Calculations on an O atom (bonded to 1 Ga and 2 Zn; 3.66 Å from the defect) at interstitial H (charge +1; as a hydroxyl; nearest metals Zn at 2.6 Å, In at 2.6 Å, In at 2.7 Å, Ga at 3.4 Å and Ga at 3.4 Å) in amorphous InGaZnO4 (cooled at 270 K/ps) with r2SCAN (remark: not checked against measurements; a learned potential made the glass; without the cell's charged background, about 0.2 eV higher per unit of positive charge; with the core hole its sign may differ) yield an O 1s binding energy shift without final-state effects, relative to the O average in the defect-free film of 0.08 eV and an initial-state contribution to the O 1s binding energy shift, referenced to the same atom with no defect present of 0.33 eV.